DFT results

At the PBEsol level, AlLaSiO in P6<sub>3</sub>mc, no. 186 shows a reciprocal of the direction-averaged inverse hole effective mass of 0.696 m_0.
At the PBEsol level, NiPdCo<sub>2</sub>Fe<sub>6</sub> in P4mm, no. 99 shows a calculated electronic band gap of 0.00 eV.
According to HSE06, Ga4Al3SbAs6 in R3m has a calculated minimum direct band gap of 0.748 eV.
At the PBEsol+DMFT level, Zn<sub>4</sub>CoPtScLa in Amm2, no. 38 shows a maximum dynamically screened moment of a d shell in the paramagnetic state of 0.254 μ_B, a largest unscreened (instantaneous) d-shell local moment of 1.341 μ_B and a mass enhancement m*/m of 1.202.
According to optB86b-vdW, GaMo<sub>2</sub>C MAX phase in P6<sub>3</sub>/mmc, no. 194 (+1.5% [11-20] uniaxial strain) has a density of states N(E) averaged over approximately E<sub>F</sub> ± 0.2 eV of 0.585 states/eV per atom.
At the HSE06 level, iron antimonate in I4<sub>1</sub>md, no. 109 shows a magnetic moment of 0.00 μ_B/atom.
At the MACE-MPA-0 (machine-learned potential) level, In<sub>2</sub>Pd<sub>2</sub>Au<sub>7</sub> in Immm, no. 71 shows a polycrystalline shear modulus in the Voigt-Reuss-Hill approximation of 24.08 GPa, an E<sub>Hill</sub> of 67.27 GPa, a polycrystalline Poisson's ratio ν (Hill average) of 0.397, a polycrystalline longitudinal elastic wave velocity v<sub>l</sub> of 3.120 km/s, a shear sound speed (polycrystalline) of 1.289 km/s and a θ<sub>D</sub> from elastic constants of 162.8 K.
At the HSE12 level, IrGe in F-43m, no. 216 (remark: without LO-TO splitting) shows a highest-frequency Γ mode without LO–TO splitting of 276 cm-1.
At the HSE06 level, Ta2NbReSe8 in Pmm2 (remark: doubtful: it includes the strain energy of another functional's geometry) shows a formation energy from the elements of -0.86 eV/atom.
According to HSE06, Ba<sub>2</sub>SeH<sub>2</sub> in I4/mmm, no. 139 (+1.6% strain along [100], no Poisson relaxation) (remark: doubtful: two programs disagree under PBEsol) has a reciprocal of the direction-averaged inverse hole effective mass of 1.925 m_0.
At the HSE06 level, Gd2Pt5Si2 in P4/mmm shows a formation energy from the elements of -1.20 eV/atom.
According to rVV10, CB<sub>4</sub>Cl<sub>6</sub>O in R3m, no. 160 ([0001], [11-20] shear strain component = +1.5%) has an energy relative to the unstrained structure of 0.064 meV/atom and a stress in shear of 0.066 GPa.
According to r2SCAN, In<sub>5</sub>Cu<sub>2</sub>Ag in Cm, no. 8 has a shortest center-to-vertex distance in the Ag coordination polyhedron of 2.788 Å and a maximum first-shell Ag–neighbour separation r<sub>max</sub> of 3.163 Å.
According to HSE06, MgZn2HgSe4 in Ama2 has a D<sub>calc</sub> of 5.497 g/cm3, a mean NN distance of 2.502 Å, a lattice parameter a of 8.333 Å, a lattice constant b of 8.340 Å and a lattice parameter c of 11.67 Å.
At the SCAN level, Na2Li2HfS2O2 in C2/m (remark: doubtful) shows an effective mass of electrons of 0.67 m_0.
According to r2SCAN, Ba4AsSe3 in Pm-3m has a formation energy from the elements of -2.02 eV/atom.
According to r2SCAN, FeTiO<sub>3</sub> in R-3c, no. 167 (remark: not the ground state) has a magnetic moment of 0.80 μ_B/atom.
At the r2SCAN level, Co<sub>9</sub>WTa<sub>2</sub> in R3m, no. 160 shows an atomic volume of 11.5 Å³/atom.
At the r2SCAN+rVV10 level, ordered Sn<sub>0.5</sub>Ge<sub>0.5</sub>Se in Pm, no. 6 (+1.5% [010] uniaxial strain) shows a maximum first-shell Se–neighbour separation r<sub>max</sub> of 2.780 Å and an average lateral strain of -0.626 %.
At the PBEsol level, BiSb3Te6 in C2/m (C2/m order with 37% unlike pairs) (remark: doubtful: the cells may differ in a second way, such as a distortion that only some of them made, so their differences needn't come from the stated change) shows an energy relative to the ordered Imm2 structure of 1.240 meV/atom.
At the HSE06@PBE level, Cs<sub>3</sub>Cl<sub>2</sub>Br in P-6m2, no. 187 (+1.6% [0001] uniaxial strain) shows a calculated minimum direct band gap of 5.629 eV.
According to r2SCAN, Cr<sub>3</sub>V<sub>3</sub>Ge<sub>2</sub> in R32, no. 155 has a formation energy from the elements of -0.21 eV/atom.
According to HSE06, RhMn<sub>2</sub>N in P-6m2, no. 187 has a calculated electronic band gap of 0.00 eV.
At the SevenNet-l3i5+D3(BJ) (machine-learned potential) level, Ge<sub>3</sub>PO<sub>4</sub>F<sub>3</sub> in P1, no. 1 (remark: doubtful) shows a formation energy from the elements of -1.94 eV/atom.